crystal & system & functional & remark & nuclear quadrupole coupling constant C_Q of ⁷¹Ga [MHz] \\
\hline
amorphous InGaZnO4 of low density (4.75 g/cm³) & Ga atom (bonded to 4 O; 3.72 Å from the defect) at interstitial H (charge +1; as a hydroxyl; nearest metals In at 2.5 Å, In at 2.5 Å, Zn at 2.6 Å, In at 2.7 Å and In at 2.7 Å) & HSE06 on r2SCAN geometries & such values missed their lab check; a learned potential made the glass; the sign means little, as η is near 1 & 8.2 \\